DFT results

MnRuGe (P-62m, #189) by r2SCAN -> small-sphere absorption in water over the 400–700 nm range 9.3 μm²/μm³, small-sphere absorption in water over the 700–1350 nm range 3.1 μm²/μm³
Ca2P (Fm-3m) by r2SCAN+rVV10 -> small-sphere absorption in water over the 400–700 nm range 9.9 μm²/μm³, small-sphere absorption in water over the 700–1350 nm range 16 μm²/μm³
Mg$_{4}$RhSn$_{2}$ (Cmmm, #65) by r2SCAN -> small-sphere absorption in water over the 400–700 nm range 15 μm²/μm³, small-sphere absorption in water over the 700–1350 nm range 5.5 μm²/μm³
YMg$_{5}$Ag$_{6}$ (P2/m, #10) by r2SCAN -> small-sphere absorption in water over the 400–700 nm range 17 μm²/μm³, small-sphere absorption in water over the 700–1350 nm range 2.8 μm²/μm³
Nb$_{3}$WMo$_{4}$ (P4/mmm, #123) by r2SCAN -> small-sphere absorption in water over the 400–700 nm range 11 μm²/μm³, small-sphere absorption in water over the 700–1350 nm range 3.8 μm²/μm³
ZrCd (P4/nmm) by r2SCAN -> small-sphere absorption in water over the 400–700 nm range 14 μm²/μm³, small-sphere absorption in water over the 700–1350 nm range 5.1 μm²/μm³
Y$_{4}$RhSn$_{8}$ (Pmm2, #25) by r2SCAN -> small-sphere absorption in water over the 400–700 nm range 15 μm²/μm³, small-sphere absorption in water over the 700–1350 nm range 6.2 μm²/μm³
TiTa3Nb4 (P4/mmm) by r2SCAN -> small-sphere absorption in water over the 400–700 nm range 16 μm²/μm³, small-sphere absorption in water over the 700–1350 nm range 4.2 μm²/μm³
BaCuIn$_{3}$ (I4mm, #107) by r2SCAN -> small-sphere absorption in water over the 400–700 nm range 16 μm²/μm³, small-sphere absorption in water over the 700–1350 nm range 6.3 μm²/μm³
CoRh$_{2}$InB (P4/mmm, #123) by r2SCAN -> small-sphere absorption in water over the 400–700 nm range 17 μm²/μm³, small-sphere absorption in water over the 700–1350 nm range 3.6 μm²/μm³
ZrPt$_{6}$Cu$_{5}$ (Cmmm, #65) by r2SCAN -> small-sphere absorption in water over the 400–700 nm range 13 μm²/μm³, small-sphere absorption in water over the 700–1350 nm range 4.7 μm²/μm³
Ni$_{5}$GaAl$_{2}$ (Cmmm, #65) by r2SCAN -> small-sphere absorption in water over the 400–700 nm range 22 μm²/μm³, small-sphere absorption in water over the 700–1350 nm range 3.8 μm²/μm³
CaHf$_{2}$Zr$_{3}$N$_{6}$ (C2/m, #12) by r2SCAN -> small-sphere absorption in water over the 400–700 nm range 49 μm²/μm³, small-sphere absorption in water over the 700–1350 nm range 2.8 μm²/μm³
Cu5Zn2 (C2/c) by r2SCAN -> small-sphere absorption in water over the 400–700 nm range 24 μm²/μm³, small-sphere absorption in water over the 700–1350 nm range 1.6 μm²/μm³
MgAg$_{2}$Ga$_{6}$ (P6/mmm, #191) by r2SCAN -> small-sphere absorption in water over the 400–700 nm range 6.4 μm²/μm³, small-sphere absorption in water over the 700–1350 nm range 1.1 μm²/μm³
Y$_{2}$AgHg (Fm-3m, #225) by r2SCAN -> small-sphere absorption in water over the 400–700 nm range 21 μm²/μm³, small-sphere absorption in water over the 700–1350 nm range 9.7 μm²/μm³
Sc$_{2}$Ni$_{2}$Au (P4/mbm, #127) by r2SCAN -> small-sphere absorption in water over the 400–700 nm range 17 μm²/μm³, small-sphere absorption in water over the 700–1350 nm range 5.6 μm²/μm³
antiperovskite Fe3AgN by r2SCAN -> small-sphere absorption in water over the 400–700 nm range 15 μm²/μm³, small-sphere absorption in water over the 700–1350 nm range 6.1 μm²/μm³
BaCaIrGa (R3m) by r2SCAN+rVV10 -> small-sphere absorption in water over the 400–700 nm range 27 μm²/μm³, small-sphere absorption in water over the 700–1350 nm range 11 μm²/μm³
Zr$_{4}$Zn$_{2}$In$_{5}$ (P2/m, #10) by r2SCAN -> small-sphere absorption in water over the 400–700 nm range 12 μm²/μm³, small-sphere absorption in water over the 700–1350 nm range 4.3 μm²/μm³
SrCaAgTe$_{3}$ (Cmcm, #63) by r2SCAN+rVV10 -> small-sphere absorption in water over the 400–700 nm range 1.9 μm²/μm³, small-sphere absorption in water over the 700–1350 nm range 17 μm²/μm³
Zr3GeB (Cmcm) by r2SCAN -> small-sphere absorption in water over the 400–700 nm range 15 μm²/μm³, small-sphere absorption in water over the 700–1350 nm range 5.9 μm²/μm³
Y$_{3}$NiAl$_{3}$Ge$_{2}$ (P-62m, #189) by r2SCAN -> small-sphere absorption in water over the 400–700 nm range 11 μm²/μm³, small-sphere absorption in water over the 700–1350 nm range 4.1 μm²/μm³
Sc$_{6}$AsTe$_{3}$S$_{2}$ (C2/m, #12) by r2SCAN -> small-sphere absorption in water over the 400–700 nm range 18 μm²/μm³, small-sphere absorption in water over the 700–1350 nm range 11 μm²/μm³